Relaxed structures from a DFT study of an adlayer of atomic Si on Al/Cu-terminated η2-CuAl(001) (axes b < c < a)

They can include metastable forms and reference structures, such as a clean host or a free molecule. Learned potentials proposed many of the starting structures, and made any amorphous part.

A slab (Al60Cu55Si5), relaxed in rev-vdW-DF2 with the first 80 atoms held:
120
Lattice="11.861 0 0 -5.7262 10.3872 0 0 0 27.5" pbc="T T F"
Al 3.222 1.439 6
Cu 5.719 1.651 6.026
Al -0.295 3.516 6
Cu 2.202 3.728 6.026
Al 8.048 5.594 6
Cu -1.315 5.806 6.026
Al 4.531 7.671 6
Cu 7.028 7.883 6.026
Al 1.013 9.749 6
Cu 3.511 9.961 6.026
Al 8.217 1.863 6.053
Al 4.699 3.94 6.053
Al 1.182 6.018 6.053
Al -2.335 8.095 6.053
Al 6.008 10.173 6.053
Cu 1.074 1.818 7.314
Cu 9.417 3.895 7.314
Cu 5.9 5.973 7.314
Cu 2.382 8.05 7.314
Cu -1.135 10.128 7.314
Cu 10.333 1.429 7.399
Cu 6.815 3.507 7.399
Cu 3.298 5.584 7.399
Cu -0.219 7.662 7.399
Cu -3.737 9.739 7.399
Al 5.745 1.694 8.638
Al 2.228 3.772 8.638
Al -1.29 5.849 8.638
Al 7.054 7.926 8.638
Al 3.536 10.004 8.638
Al 2.954 0.985 8.86
Al -0.563 3.063 8.86
Al 7.78 5.14 8.86
Al 4.263 7.217 8.86
Al 0.745 9.295 8.86
Al 0.163 0.276 9.083
Al 8.507 2.353 9.083
Al 4.989 4.431 9.083
Al 1.472 6.508 9.083
Al -2.046 8.586 9.083
Cu 7.436 0.541 10.321
Cu 3.919 2.618 10.321
Cu 0.401 4.696 10.321
Cu -3.116 6.773 10.321
Cu 5.227 8.851 10.321
Cu 4.834 0.152 10.406
Cu 1.317 2.229 10.406
Cu -2.201 4.307 10.406
Cu 6.143 6.384 10.406
Cu 2.625 8.462 10.406
Al 9.552 0.107 11.668
Cu 0.189 0.319 11.694
Al 2.686 0.531 11.72
Al 6.035 2.185 11.668
Cu 8.532 2.397 11.694
Al -0.832 2.608 11.72
Al 2.517 4.262 11.668
Cu 5.015 4.474 11.694
Al 7.512 4.686 11.72
Al -1 6.34 11.668
Cu 1.497 6.551 11.694
Al 3.995 6.763 11.72
Al -4.518 8.417 11.668
Cu -2.02 8.629 11.694
Al 0.477 8.841 11.72
Cu 7.404 0.486 12.982
Cu 3.886 2.564 12.982
Cu 0.369 4.641 12.982
Cu -3.148 6.718 12.982
Cu 5.195 8.796 12.982
Cu 4.802 0.097 13.067
Cu 1.284 2.175 13.067
Cu -2.233 4.252 13.067
Cu 6.111 6.33 13.067
Cu 2.593 8.407 13.067
Al 0.214 0.362 14.305
Al 8.557 2.44 14.305
Al 5.04 4.517 14.305
Al 1.523 6.595 14.305
Al -1.995 8.672 14.305
Al 2.277 3.855 14.515
Al 7.07 7.949 14.541
Al 3.549 10.029 14.541
Al 5.763 1.73 14.563
Al -1.267 5.882 14.563
Al 4.265 7.222 14.71
Al 0.761 9.322 14.75
Al 2.966 1.047 14.757
Al -0.515 3.103 14.758
Al 7.796 5.167 14.75
Cu 10.178 1.321 16.003
Cu 6.763 3.355 16.011
Cu -0.327 7.543 16.011
Cu 5.456 9.237 16.029
Cu -3.756 9.551 16.003
Cu 7.662 0.901 16.091
Cu 4.156 3.017 16.14
Cu 0.636 5.097 16.14
Cu 3.21 5.435 16.126
Cu -2.91 7.145 16.091
Al 0.585 0.991 16.869
Cu 4.369 7.398 17.218
Cu 3.065 1.133 17.325
Cu -0.487 3.231 17.325
Cu 7.857 5.303 17.312
Cu 0.851 9.441 17.311
Al 2.043 3.459 17.424
Al 5.338 5.135 17.381
Al 1.92 7.154 17.381
Al 5.602 1.391 17.53
Al -1.487 5.577 17.53
Al 6.847 7.67 17.514
Al 3.412 9.699 17.514
Al 8.897 3.05 17.587
Al -1.624 9.264 17.587
Si 10.44 1.288 18.604
Si 6.664 3.437 18.635
Si -0.207 7.495 18.635
Si -3.912 9.765 18.604
Si 1.001 1.695 19.295

A slab (Al60Cu55Si5), relaxed in rev-vdW-DF2 with the first 80 atoms held:
120
Lattice="11.861 0 0 -5.7262 10.3872 0 0 0 27.5" pbc="T T F"
Al 3.222 1.439 6
Cu 5.719 1.651 6.026
Al -0.295 3.516 6
Cu 2.202 3.728 6.026
Al 8.048 5.594 6
Cu -1.315 5.806 6.026
Al 4.531 7.671 6
Cu 7.028 7.883 6.026
Al 1.013 9.749 6
Cu 3.511 9.961 6.026
Al 8.217 1.863 6.053
Al 4.699 3.94 6.053
Al 1.182 6.018 6.053
Al -2.335 8.095 6.053
Al 6.008 10.173 6.053
Cu 1.074 1.818 7.314
Cu 9.417 3.895 7.314
Cu 5.9 5.973 7.314
Cu 2.382 8.05 7.314
Cu -1.135 10.128 7.314
Cu 10.333 1.429 7.399
Cu 6.815 3.507 7.399
Cu 3.298 5.584 7.399
Cu -0.219 7.662 7.399
Cu -3.737 9.739 7.399
Al 5.745 1.694 8.638
Al 2.228 3.772 8.638
Al -1.29 5.849 8.638
Al 7.054 7.926 8.638
Al 3.536 10.004 8.638
Al 2.954 0.985 8.86
Al -0.563 3.063 8.86
Al 7.78 5.14 8.86
Al 4.263 7.217 8.86
Al 0.745 9.295 8.86
Al 0.163 0.276 9.083
Al 8.507 2.353 9.083
Al 4.989 4.431 9.083
Al 1.472 6.508 9.083
Al -2.046 8.586 9.083
Cu 7.436 0.541 10.321
Cu 3.919 2.618 10.321
Cu 0.401 4.696 10.321
Cu -3.116 6.773 10.321
Cu 5.227 8.851 10.321
Cu 4.834 0.152 10.406
Cu 1.317 2.229 10.406
Cu -2.201 4.307 10.406
Cu 6.143 6.384 10.406
Cu 2.625 8.462 10.406
Al 9.552 0.107 11.668
Cu 0.189 0.319 11.694
Al 2.686 0.531 11.72
Al 6.035 2.185 11.668
Cu 8.532 2.397 11.694
Al -0.832 2.608 11.72
Al 2.517 4.262 11.668
Cu 5.015 4.474 11.694
Al 7.512 4.686 11.72
Al -1 6.34 11.668
Cu 1.497 6.551 11.694
Al 3.995 6.763 11.72
Al -4.518 8.417 11.668
Cu -2.02 8.629 11.694
Al 0.477 8.841 11.72
Cu 7.404 0.486 12.982
Cu 3.886 2.564 12.982
Cu 0.369 4.641 12.982
Cu -3.148 6.718 12.982
Cu 5.195 8.796 12.982
Cu 4.802 0.097 13.067
Cu 1.284 2.175 13.067
Cu -2.233 4.252 13.067
Cu 6.111 6.33 13.067
Cu 2.593 8.407 13.067
Al 0.214 0.362 14.305
Al 8.557 2.44 14.305
Al 5.04 4.517 14.305
Al 1.523 6.595 14.305
Al -1.995 8.672 14.305
Al 5.794 1.7 14.541
Al 2.237 3.815 14.521
Al -1.257 5.878 14.521
Al 7.035 7.972 14.541
Al 3.592 10.099 14.511
Al 2.961 0.998 14.72
Al 7.788 5.152 14.72
Al -0.546 3.092 14.767
Al 4.268 7.289 14.767
Al 0.806 9.334 14.767
Cu 4.153 2.93 16.013
Cu 6.723 3.354 15.976
Cu 3.255 5.409 15.983
Cu -2.956 7.129 16.013
Cu -0.352 7.539 15.983
Cu -3.826 9.584 15.976
Cu 10.254 1.296 16.13
Cu 0.646 5.11 16.082
Cu 7.668 0.931 16.163
Cu 5.457 9.242 16.163
Al 1.864 7.172 17.242
Cu 3.04 1.082 17.281
Cu 7.823 5.262 17.281
Al 3.296 9.597 17.323
Al 0.504 0.983 17.395
Al 8.961 2.993 17.395
Cu -0.419 3.306 17.361
Al 2.126 3.37 17.401
Al 5.374 5.02 17.436
Al -1.592 5.566 17.4
Cu 4.334 7.302 17.35
Al -1.715 9.207 17.436
Cu 0.785 9.397 17.35
Al 5.535 1.364 17.529
Al 6.866 7.584 17.529
Si 6.808 3.315 18.602
Si 3.162 5.448 18.643
Si -0.273 7.477 18.643
Si -3.9 9.64 18.602
Si 0.65 5.117 18.835

A slab (Al60Cu55Si10), relaxed in rev-vdW-DF2 with the first 80 atoms held:
125
Lattice="11.861 0 0 -5.7262 10.3872 0 0 0 27.5" pbc="T T F"
Al 3.222 1.439 6
Cu 5.719 1.651 6.026
Al -0.295 3.516 6
Cu 2.202 3.728 6.026
Al 8.048 5.594 6
Cu -1.315 5.806 6.026
Al 4.531 7.671 6
Cu 7.028 7.883 6.026
Al 1.013 9.749 6
Cu 3.511 9.961 6.026
Al 8.217 1.863 6.053
Al 4.699 3.94 6.053
Al 1.182 6.018 6.053
Al -2.335 8.095 6.053
Al 6.008 10.173 6.053
Cu 1.074 1.818 7.314
Cu 9.417 3.895 7.314
Cu 5.9 5.973 7.314
Cu 2.382 8.05 7.314
Cu -1.135 10.128 7.314
Cu 10.333 1.429 7.399
Cu 6.815 3.507 7.399
Cu 3.298 5.584 7.399
Cu -0.219 7.662 7.399
Cu -3.737 9.739 7.399
Al 5.745 1.694 8.638
Al 2.228 3.772 8.638
Al -1.29 5.849 8.638
Al 7.054 7.926 8.638
Al 3.536 10.004 8.638
Al 2.954 0.985 8.86
Al -0.563 3.063 8.86
Al 7.78 5.14 8.86
Al 4.263 7.217 8.86
Al 0.745 9.295 8.86
Al 0.163 0.276 9.083
Al 8.507 2.353 9.083
Al 4.989 4.431 9.083
Al 1.472 6.508 9.083
Al -2.046 8.586 9.083
Cu 7.436 0.541 10.321
Cu 3.919 2.618 10.321
Cu 0.401 4.696 10.321
Cu -3.116 6.773 10.321
Cu 5.227 8.851 10.321
Cu 4.834 0.152 10.406
Cu 1.317 2.229 10.406
Cu -2.201 4.307 10.406
Cu 6.143 6.384 10.406
Cu 2.625 8.462 10.406
Al 9.552 0.107 11.668
Cu 0.189 0.319 11.694
Al 2.686 0.531 11.72
Al 6.035 2.185 11.668
Cu 8.532 2.397 11.694
Al -0.832 2.608 11.72
Al 2.517 4.262 11.668
Cu 5.015 4.474 11.694
Al 7.512 4.686 11.72
Al -1 6.34 11.668
Cu 1.497 6.551 11.694
Al 3.995 6.763 11.72
Al -4.518 8.417 11.668
Cu -2.02 8.629 11.694
Al 0.477 8.841 11.72
Cu 7.404 0.486 12.982
Cu 3.886 2.564 12.982
Cu 0.369 4.641 12.982
Cu -3.148 6.718 12.982
Cu 5.195 8.796 12.982
Cu 4.802 0.097 13.067
Cu 1.284 2.175 13.067
Cu -2.233 4.252 13.067
Cu 6.111 6.33 13.067
Cu 2.593 8.407 13.067
Al 0.214 0.362 14.305
Al 8.557 2.44 14.305
Al 5.04 4.517 14.305
Al 1.523 6.595 14.305
Al -1.995 8.672 14.305
Al 5.766 1.737 14.525
Al 2.242 3.798 14.541
Al -1.273 5.884 14.535
Al 7.082 7.979 14.521
Al 3.585 10.033 14.551
Al 2.951 0.975 14.68
Al 7.799 5.177 14.749
Al 0.746 9.313 14.714
Al -0.554 3.092 14.776
Al 4.291 7.246 14.772
Cu 7.656 0.93 16.031
Cu 10.257 1.291 16.038
Cu 4.14 2.983 15.98
Cu 6.73 3.368 16.006
Cu 0.618 5.053 16.046
Cu 3.197 5.412 16.04
Cu -2.904 7.145 16.044
Cu -0.32 7.504 16.015
Cu 5.482 9.224 16.125
Cu -3.843 9.559 16.09
Cu 3.043 1.144 17.165
Cu 0.857 9.489 17.208
Al 5.382 5.145 17.303
Cu 7.934 5.211 17.299
Al 1.864 7.221 17.276
Al -1.744 9.279 17.324
Al 0.638 0.908 17.352
Al 5.494 1.306 17.431
Al 8.843 2.888 17.378
Cu -0.538 3.262 17.369
Cu 4.376 7.387 17.364
Al 2.082 3.409 17.509
Al -1.424 5.655 17.54
Al 6.894 7.58 17.525
Al 3.302 9.669 17.478
Si 6.32 3.286 18.631
Si -0.12 7.951 18.623
Si 10.453 0.88 18.707
Si 3.266 5.689 18.662
Si 0.087 4.418 19.45
Si -3.396 6.484 19.35
Si 8.161 4.175 19.729
Si 10.177 2.927 19.801
Si 2.375 3.947 19.982
Si -1.091 6.419 20.076

A slab (Al60Cu55Si10), relaxed in rev-vdW-DF2 with the first 80 atoms held:
125
Lattice="11.861 0 0 -5.7262 10.3872 0 0 0 27.5" pbc="T T F"
Al 3.222 1.439 6
Cu 5.719 1.651 6.026
Al -0.295 3.516 6
Cu 2.202 3.728 6.026
Al 8.048 5.594 6
Cu -1.315 5.806 6.026
Al 4.531 7.671 6
Cu 7.028 7.883 6.026
Al 1.013 9.749 6
Cu 3.511 9.961 6.026
Al 8.217 1.863 6.053
Al 4.699 3.94 6.053
Al 1.182 6.018 6.053
Al -2.335 8.095 6.053
Al 6.008 10.173 6.053
Cu 1.074 1.818 7.314
Cu 9.417 3.895 7.314
Cu 5.9 5.973 7.314
Cu 2.382 8.05 7.314
Cu -1.135 10.128 7.314
Cu 10.333 1.429 7.399
Cu 6.815 3.507 7.399
Cu 3.298 5.584 7.399
Cu -0.219 7.662 7.399
Cu -3.737 9.739 7.399
Al 5.745 1.694 8.638
Al 2.228 3.772 8.638
Al -1.29 5.849 8.638
Al 7.054 7.926 8.638
Al 3.536 10.004 8.638
Al 2.954 0.985 8.86
Al -0.563 3.063 8.86
Al 7.78 5.14 8.86
Al 4.263 7.217 8.86
Al 0.745 9.295 8.86
Al 0.163 0.276 9.083
Al 8.507 2.353 9.083
Al 4.989 4.431 9.083
Al 1.472 6.508 9.083
Al -2.046 8.586 9.083
Cu 7.436 0.541 10.321
Cu 3.919 2.618 10.321
Cu 0.401 4.696 10.321
Cu -3.116 6.773 10.321
Cu 5.227 8.851 10.321
Cu 4.834 0.152 10.406
Cu 1.317 2.229 10.406
Cu -2.201 4.307 10.406
Cu 6.143 6.384 10.406
Cu 2.625 8.462 10.406
Al 9.552 0.107 11.668
Cu 0.189 0.319 11.694
Al 2.686 0.531 11.72
Al 6.035 2.185 11.668
Cu 8.532 2.397 11.694
Al -0.832 2.608 11.72
Al 2.517 4.262 11.668
Cu 5.015 4.474 11.694
Al 7.512 4.686 11.72
Al -1 6.34 11.668
Cu 1.497 6.551 11.694
Al 3.995 6.763 11.72
Al -4.518 8.417 11.668
Cu -2.02 8.629 11.694
Al 0.477 8.841 11.72
Cu 7.404 0.486 12.982
Cu 3.886 2.564 12.982
Cu 0.369 4.641 12.982
Cu -3.148 6.718 12.982
Cu 5.195 8.796 12.982
Cu 4.802 0.097 13.067
Cu 1.284 2.175 13.067
Cu -2.233 4.252 13.067
Cu 6.111 6.33 13.067
Cu 2.593 8.407 13.067
Al 0.214 0.362 14.305
Al 8.557 2.44 14.305
Al 5.04 4.517 14.305
Al 1.523 6.595 14.305
Al -1.995 8.672 14.305
Al 5.759 1.752 14.506
Al 2.258 3.79 14.536
Al -1.293 5.905 14.525
Al 7.08 7.983 14.541
Al 3.602 10.014 14.546
Al 7.801 5.181 14.75
Al 0.736 9.305 14.712
Al 2.97 1.016 14.765
Al -0.557 3.077 14.753
Al 4.292 7.253 14.751
Cu 7.679 0.866 15.987
Cu 10.282 1.26 16.034
Cu 6.751 3.347 15.995
Cu 0.573 5.065 15.976
Cu 3.168 5.446 16.009
Cu -0.326 7.497 16.031
Cu 4.148 3.026 16.07
Cu -2.91 7.163 16.074
Cu 5.489 9.201 16.146
Cu -3.832 9.598 16.109
Al 5.405 5.148 17.167
Cu 0.877 9.412 17.215
Al 5.541 1.204 17.31
Al 8.843 2.867 17.307
Cu -0.586 3.252 17.322
Cu 7.938 5.193 17.303
Cu 4.36 7.322 17.346
Al 0.618 0.884 17.413
Cu 3.044 1.262 17.374
Al 1.823 7.104 17.394
Al -1.772 9.297 17.379
Al 1.88 3.526 17.451
Al -1.417 5.643 17.544
Al 6.888 7.607 17.548
Al 3.303 9.599 17.474
Si 6.288 3.197 18.565
Si 10.394 0.848 18.709
Si 3.281 5.499 18.685
Si -0.186 7.957 18.676
Si 3.92 3.004 18.962
Si -3.426 6.471 19.325
Si 0.089 4.32 19.442
Si 10.065 2.944 19.69
Si 8.032 4.177 19.753
Si -1.116 6.324 20.061

A slab (Al60Cu55Si10), relaxed in rev-vdW-DF2 with the first 80 atoms held:
125
Lattice="11.861 0 0 -5.7262 10.3872 0 0 0 27.5" pbc="T T F"
Al 3.222 1.439 6
Cu 5.719 1.651 6.026
Al -0.295 3.516 6
Cu 2.202 3.728 6.026
Al 8.048 5.594 6
Cu -1.315 5.806 6.026
Al 4.531 7.671 6
Cu 7.028 7.883 6.026
Al 1.013 9.749 6
Cu 3.511 9.961 6.026
Al 8.217 1.863 6.053
Al 4.699 3.94 6.053
Al 1.182 6.018 6.053
Al -2.335 8.095 6.053
Al 6.008 10.173 6.053
Cu 1.074 1.818 7.314
Cu 9.417 3.895 7.314
Cu 5.9 5.973 7.314
Cu 2.382 8.05 7.314
Cu -1.135 10.128 7.314
Cu 10.333 1.429 7.399
Cu 6.815 3.507 7.399
Cu 3.298 5.584 7.399
Cu -0.219 7.662 7.399
Cu -3.737 9.739 7.399
Al 5.745 1.694 8.638
Al 2.228 3.772 8.638
Al -1.29 5.849 8.638
Al 7.054 7.926 8.638
Al 3.536 10.004 8.638
Al 2.954 0.985 8.86
Al -0.563 3.063 8.86
Al 7.78 5.14 8.86
Al 4.263 7.217 8.86
Al 0.745 9.295 8.86
Al 0.163 0.276 9.083
Al 8.507 2.353 9.083
Al 4.989 4.431 9.083
Al 1.472 6.508 9.083
Al -2.046 8.586 9.083
Cu 7.436 0.541 10.321
Cu 3.919 2.618 10.321
Cu 0.401 4.696 10.321
Cu -3.116 6.773 10.321
Cu 5.227 8.851 10.321
Cu 4.834 0.152 10.406
Cu 1.317 2.229 10.406
Cu -2.201 4.307 10.406
Cu 6.143 6.384 10.406
Cu 2.625 8.462 10.406
Al 9.552 0.107 11.668
Cu 0.189 0.319 11.694
Al 2.686 0.531 11.72
Al 6.035 2.185 11.668
Cu 8.532 2.397 11.694
Al -0.832 2.608 11.72
Al 2.517 4.262 11.668
Cu 5.015 4.474 11.694
Al 7.512 4.686 11.72
Al -1 6.34 11.668
Cu 1.497 6.551 11.694
Al 3.995 6.763 11.72
Al -4.518 8.417 11.668
Cu -2.02 8.629 11.694
Al 0.477 8.841 11.72
Cu 7.404 0.486 12.982
Cu 3.886 2.564 12.982
Cu 0.369 4.641 12.982
Cu -3.148 6.718 12.982
Cu 5.195 8.796 12.982
Cu 4.802 0.097 13.067
Cu 1.284 2.175 13.067
Cu -2.233 4.252 13.067
Cu 6.111 6.33 13.067
Cu 2.593 8.407 13.067
Al 0.214 0.362 14.305
Al 8.557 2.44 14.305
Al 5.04 4.517 14.305
Al 1.523 6.595 14.305
Al -1.995 8.672 14.305
Al 5.757 1.746 14.539
Al -1.257 5.896 14.543
Al 3.567 10.059 14.532
Al 2.237 3.797 14.558
Al 7.065 7.956 14.558
Al 2.971 1.011 14.74
Al 7.822 5.155 14.732
Al 4.262 7.261 14.747
Al 0.778 9.315 14.743
Al -0.556 3.114 14.773
Cu 10.287 1.285 16.02
Cu 6.728 3.358 16.047
Cu 3.209 5.435 16.044
Cu -0.312 7.52 16.045
Cu -3.847 9.59 16.048
Cu 7.669 0.939 16.085
Cu 4.108 3.028 16.089
Cu 0.637 5.088 16.083
Cu -2.893 7.175 16.052
Cu 5.432 9.196 16.065
Al 5.619 5.454 16.776
Cu 2.997 1.196 17.292
Al 8.861 2.95 17.281
Cu 7.998 5.268 17.274
Cu 0.823 9.512 17.268
Al 0.576 0.991 17.381
Cu -0.528 3.281 17.369
Al 1.93 7.115 17.394
Cu 4.378 7.364 17.436
Al -1.651 9.285 17.356
Al 5.513 1.356 17.469
Al 3.292 9.601 17.457
Al -1.405 5.671 17.583
Al 2.034 3.553 17.691
Al 6.918 7.784 17.717
Si 5.827 3.57 18.542
Si 10.296 0.954 18.639
Si 3.794 5.226 18.594
Si -0.015 7.857 18.679
Si -3.676 9.819 18.716
Si -3.447 6.448 19.377
Si -0.009 4.315 19.544
Si 7.878 4.186 19.573
Si 9.92 2.964 19.745
Si -1.15 6.379 20.085

A slab (Al60Cu55Si10), relaxed in rev-vdW-DF2 with the first 80 atoms held:
125
Lattice="11.861 0 0 -5.7262 10.3872 0 0 0 27.5" pbc="T T F"
Al 3.222 1.439 6
Cu 5.719 1.651 6.026
Al -0.295 3.516 6
Cu 2.202 3.728 6.026
Al 8.048 5.594 6
Cu -1.315 5.806 6.026
Al 4.531 7.671 6
Cu 7.028 7.883 6.026
Al 1.013 9.749 6
Cu 3.511 9.961 6.026
Al 8.217 1.863 6.053
Al 4.699 3.94 6.053
Al 1.182 6.018 6.053
Al -2.335 8.095 6.053
Al 6.008 10.173 6.053
Cu 1.074 1.818 7.314
Cu 9.417 3.895 7.314
Cu 5.9 5.973 7.314
Cu 2.382 8.05 7.314
Cu -1.135 10.128 7.314
Cu 10.333 1.429 7.399
Cu 6.815 3.507 7.399
Cu 3.298 5.584 7.399
Cu -0.219 7.662 7.399
Cu -3.737 9.739 7.399
Al 5.745 1.694 8.638
Al 2.228 3.772 8.638
Al -1.29 5.849 8.638
Al 7.054 7.926 8.638
Al 3.536 10.004 8.638
Al 2.954 0.985 8.86
Al -0.563 3.063 8.86
Al 7.78 5.14 8.86
Al 4.263 7.217 8.86
Al 0.745 9.295 8.86
Al 0.163 0.276 9.083
Al 8.507 2.353 9.083
Al 4.989 4.431 9.083
Al 1.472 6.508 9.083
Al -2.046 8.586 9.083
Cu 7.436 0.541 10.321
Cu 3.919 2.618 10.321
Cu 0.401 4.696 10.321
Cu -3.116 6.773 10.321
Cu 5.227 8.851 10.321
Cu 4.834 0.152 10.406
Cu 1.317 2.229 10.406
Cu -2.201 4.307 10.406
Cu 6.143 6.384 10.406
Cu 2.625 8.462 10.406
Al 9.552 0.107 11.668
Cu 0.189 0.319 11.694
Al 2.686 0.531 11.72
Al 6.035 2.185 11.668
Cu 8.532 2.397 11.694
Al -0.832 2.608 11.72
Al 2.517 4.262 11.668
Cu 5.015 4.474 11.694
Al 7.512 4.686 11.72
Al -1 6.34 11.668
Cu 1.497 6.551 11.694
Al 3.995 6.763 11.72
Al -4.518 8.417 11.668
Cu -2.02 8.629 11.694
Al 0.477 8.841 11.72
Cu 7.404 0.486 12.982
Cu 3.886 2.564 12.982
Cu 0.369 4.641 12.982
Cu -3.148 6.718 12.982
Cu 5.195 8.796 12.982
Cu 4.802 0.097 13.067
Cu 1.284 2.175 13.067
Cu -2.233 4.252 13.067
Cu 6.111 6.33 13.067
Cu 2.593 8.407 13.067
Al 0.214 0.362 14.305
Al 8.557 2.44 14.305
Al 5.04 4.517 14.305
Al 1.523 6.595 14.305
Al -1.995 8.672 14.305
Al -1.223 5.982 14.419
Al 5.771 1.731 14.523
Al 2.238 3.777 14.545
Al 7.107 7.971 14.553
Al 3.576 10.035 14.559
Al 2.952 0.971 14.7
Al 4.293 7.248 14.744
Al 0.754 9.33 14.726
Al -0.555 3.105 14.766
Al 7.834 5.205 14.794
Cu 10.263 1.291 16.037
Cu 4.143 2.964 15.99
Cu 6.734 3.352 15.987
Cu 0.639 5.04 16.042
Cu 3.169 5.433 15.993
Cu -0.29 7.52 16.021
Cu 7.663 0.915 16.056
Cu 5.442 9.224 16.129
Cu -3.839 9.566 16.105
Cu -2.868 7.208 16.304
Al -1.698 5.103 16.847
Cu 3.052 1.121 17.206
Al 5.344 5.133 17.209
Cu 4.256 7.354 17.316
Al -1.631 9.281 17.279
Cu 0.877 9.465 17.256
Al 0.628 0.81 17.45
Al 5.519 1.317 17.449
Cu -0.422 3.103 17.407
Cu 7.788 5.197 17.364
Al 1.78 7.147 17.363
Al 8.788 2.808 17.505
Al 2.132 3.406 17.513
Al 6.714 7.602 17.515
Al 3.342 9.71 17.546
Si 3.274 5.441 18.62
Si 6.296 3.317 18.652
Si -1.606 6.947 18.672
Si 10.416 1.088 18.79
Si -0.288 4.861 19.029
Si 0.296 8.332 19.218
Si 8.051 6.633 19.419
Si 8.127 4.29 19.727
Si 1.421 6.289 19.872
Si -1.652 3.164 20.017

A slab (Al60Cu55Si13), relaxed in rev-vdW-DF2 with the first 80 atoms held:
128
Lattice="11.861 0 0 -5.7262 10.3872 0 0 0 27.5" pbc="T T F"
Al 3.222 1.439 6
Cu 5.719 1.651 6.026
Al -0.295 3.516 6
Cu 2.202 3.728 6.026
Al 8.048 5.594 6
Cu -1.315 5.806 6.026
Al 4.531 7.671 6
Cu 7.028 7.883 6.026
Al 1.013 9.749 6
Cu 3.511 9.961 6.026
Al 8.217 1.863 6.053
Al 4.699 3.94 6.053
Al 1.182 6.018 6.053
Al -2.335 8.095 6.053
Al 6.008 10.173 6.053
Cu 1.074 1.818 7.314
Cu 9.417 3.895 7.314
Cu 5.9 5.973 7.314
Cu 2.382 8.05 7.314
Cu -1.135 10.128 7.314
Cu 10.333 1.429 7.399
Cu 6.815 3.507 7.399
Cu 3.298 5.584 7.399
Cu -0.219 7.662 7.399
Cu -3.737 9.739 7.399
Al 5.745 1.694 8.638
Al 2.228 3.772 8.638
Al -1.29 5.849 8.638
Al 7.054 7.926 8.638
Al 3.536 10.004 8.638
Al 2.954 0.985 8.86
Al -0.563 3.063 8.86
Al 7.78 5.14 8.86
Al 4.263 7.217 8.86
Al 0.745 9.295 8.86
Al 0.163 0.276 9.083
Al 8.507 2.353 9.083
Al 4.989 4.431 9.083
Al 1.472 6.508 9.083
Al -2.046 8.586 9.083
Cu 7.436 0.541 10.321
Cu 3.919 2.618 10.321
Cu 0.401 4.696 10.321
Cu -3.116 6.773 10.321
Cu 5.227 8.851 10.321
Cu 4.834 0.152 10.406
Cu 1.317 2.229 10.406
Cu -2.201 4.307 10.406
Cu 6.143 6.384 10.406
Cu 2.625 8.462 10.406
Al 9.552 0.107 11.668
Cu 0.189 0.319 11.694
Al 2.686 0.531 11.72
Al 6.035 2.185 11.668
Cu 8.532 2.397 11.694
Al -0.832 2.608 11.72
Al 2.517 4.262 11.668
Cu 5.015 4.474 11.694
Al 7.512 4.686 11.72
Al -1 6.34 11.668
Cu 1.497 6.551 11.694
Al 3.995 6.763 11.72
Al -4.518 8.417 11.668
Cu -2.02 8.629 11.694
Al 0.477 8.841 11.72
Cu 7.404 0.486 12.982
Cu 3.886 2.564 12.982
Cu 0.369 4.641 12.982
Cu -3.148 6.718 12.982
Cu 5.195 8.796 12.982
Cu 4.802 0.097 13.067
Cu 1.284 2.175 13.067
Cu -2.233 4.252 13.067
Cu 6.111 6.33 13.067
Cu 2.593 8.407 13.067
Al 0.214 0.362 14.305
Al 8.557 2.44 14.305
Al 5.04 4.517 14.305
Al 1.523 6.595 14.305
Al -1.995 8.672 14.305
Al 5.792 1.76 14.49
Al 2.239 3.81 14.519
Al -1.293 5.901 14.536
Al 3.604 10.043 14.525
Al 7.06 7.966 14.563
Al 2.985 1.013 14.727
Al 0.746 9.305 14.724
Al -0.558 3.088 14.764
Al 7.802 5.191 14.753
Al 4.273 7.238 14.774
Cu 7.689 0.901 16.015
Cu 10.287 1.257 16.044
Cu 4.128 2.999 16.004
Cu 6.718 3.39 15.979
Cu 0.592 5.052 16.022
Cu -0.358 7.494 16.043
Cu -3.793 9.603 15.996
Cu 3.189 5.38 16.063
Cu -2.932 7.204 16.119
Cu 5.5 9.206 16.16
Al 8.866 2.946 17.219
Cu 0.792 9.428 17.246
Al 0.611 0.916 17.322
Cu 3.037 1.218 17.255
Al 5.574 1.255 17.282
Cu 7.897 5.234 17.293
Al 1.854 7.182 17.253
Cu 4.384 7.307 17.316
Cu -0.524 3.215 17.372
Al 5.369 5.018 17.435
Al 3.248 9.593 17.397
Al -1.449 5.622 17.542
Al -1.777 9.258 17.496
Al 2.018 3.519 17.563
Al 6.899 7.566 17.724
Si 3.239 5.739 18.701
Si -0.094 7.804 18.677
Si 10.432 0.463 18.915
Si 5.699 3.025 18.933
Si 2.671 0.007 19.357
Si 6.586 9.524 19.356
Si 3.452 2.238 19.524
Si 7.93 3.81 19.502
Si -0.039 4.215 19.503
Si 8.401 6.139 19.489
Si 10.063 2.664 19.694
Si -1.129 6.247 20.099
Si 2.246 4.176 20.207
